Calculated properties

With G0W0@ωB97X-D3(BJ)//ωB97X-D3(BJ), we obtain for gaseous Ta(OEt) (name: ethoxotantalum) (remark: not checked against measurements) a binding energy of occupied level 7, counted from the highest, with levels of like energy grouped of 15.1 eV, a binding energy of occupied level 8, counted from the highest, with levels of like energy grouped of 16.8 eV, a binding energy of occupied level 9, counted from the highest, with levels of like energy grouped of 16.8 eV, a binding energy of occupied level 10, counted from the highest, with levels of like energy grouped of 21.0 eV, a binding energy of occupied level 11, counted from the highest, with levels of like energy grouped of 24.5 eV and a binding energy of occupied level 12, counted from the highest, with levels of like energy grouped of 31.0 eV.
With G0W0@ωB97X-D3(BJ)//ωB97X-D3(BJ), we obtain for gaseous Co(MeCp) (name: (methylcyclopentadienyl)cobalt) (remark: not checked against measurements) a binding energy of occupied level 7, counted from the highest, with levels of like energy grouped of 8.7 eV, a binding energy of occupied level 8, counted from the highest, with levels of like energy grouped of 9.9 eV, a binding energy of occupied level 9, counted from the highest, with levels of like energy grouped of 12.0 eV, a binding energy of occupied level 10, counted from the highest, with levels of like energy grouped of 12.3 eV, a binding energy of occupied level 11, counted from the highest, with levels of like energy grouped of 12.5 eV and a binding energy of occupied level 12, counted from the highest, with levels of like energy grouped of 13.1 eV.
Calculations on gaseous BOCl2 (name: dichlorooxoboron) with G0W0@ωB97X-D3(BJ)//ωB97X-D3(BJ) (remark: not checked against measurements) yield a binding energy of occupied level 7, counted from the highest, with levels of like energy grouped of 14.2 eV, a binding energy of occupied level 8, counted from the highest, with levels of like energy grouped of 15.0 eV, a binding energy of occupied level 9, counted from the highest, with levels of like energy grouped of 15.4 eV, a binding energy of occupied level 10, counted from the highest, with levels of like energy grouped of 15.6 eV, a binding energy of occupied level 11, counted from the highest, with levels of like energy grouped of 15.9 eV and a binding energy of occupied level 12, counted from the highest, with levels of like energy grouped of 16.4 eV.
Calculations on gaseous TiH(vinyl)3 (name: hydridotrivinyltitanium) with G0W0@ωB97X-D3(BJ)//ωB97X-D3(BJ) (remark: not checked against measurements) yield a binding energy of occupied level 7, counted from the highest, with levels of like energy grouped of 15.8 eV, a binding energy of occupied level 8, counted from the highest, with levels of like energy grouped of 16.1 eV, a binding energy of occupied level 9, counted from the highest, with levels of like energy grouped of 18.7 eV, a binding energy of occupied level 10, counted from the highest, with levels of like energy grouped of 18.8 eV and a binding energy of occupied level 11, counted from the highest, with levels of like energy grouped of 24.2 eV.
Calculations on gaseous BiO (name: bismuth monoxide) with G0W0@ωB97X-D3(BJ)//ωB97X-D3(BJ) (remark: not checked against measurements) yield a binding energy of occupied level 7, counted from the highest, with levels of like energy grouped of 17.5 eV, a binding energy of occupied level 8, counted from the highest, with levels of like energy grouped of 18.3 eV, a binding energy of occupied level 9, counted from the highest, with levels of like energy grouped of 26.7 eV and a binding energy of occupied level 10, counted from the highest, with levels of like energy grouped of 27.2 eV.
With G0W0@ωB97X-D3(BJ)//ωB97X-D3(BJ), we obtain for gaseous PFCl2 (name: dichlorofluorophosphine) a binding energy of occupied level 7, counted from the highest, with levels of like energy grouped of 17.3 eV and a binding energy of occupied level 8, counted from the highest, with levels of like energy grouped of 17.5 eV.
Calculations on gaseous La(NH2)(NEtMe)2 (name: amidobis(ethylmethylamido)lanthanum) with G0W0@ωB97X-D3(BJ)//ωB97X-D3(BJ) (remark: not checked against measurements) yield a binding energy of occupied level 7, counted from the highest, with levels of like energy grouped of 11.9 eV, a binding energy of occupied level 8, counted from the highest, with levels of like energy grouped of 12.2 eV, a binding energy of occupied level 9, counted from the highest, with levels of like energy grouped of 12.4 eV, a binding energy of occupied level 10, counted from the highest, with levels of like energy grouped of 13.2 eV, a binding energy of occupied level 11, counted from the highest, with levels of like energy grouped of 14.1 eV and a binding energy of occupied level 12, counted from the highest, with levels of like energy grouped of 14.3 eV.
With G0W0@ωB97X-D3(BJ)//ωB97X-D3(BJ), we obtain for gaseous SiH3(NiPr2) (name: (diisopropylamino)silane (DIPAS)) a binding energy of occupied level 7, counted from the highest, with levels of like energy grouped of 13.4 eV, a binding energy of occupied level 8, counted from the highest, with levels of like energy grouped of 13.7 eV, a binding energy of occupied level 9, counted from the highest, with levels of like energy grouped of 14.2 eV, a binding energy of occupied level 10, counted from the highest, with levels of like energy grouped of 14.8 eV, a binding energy of occupied level 11, counted from the highest, with levels of like energy grouped of 15.0 eV and a binding energy of occupied level 12, counted from the highest, with levels of like energy grouped of 15.7 eV.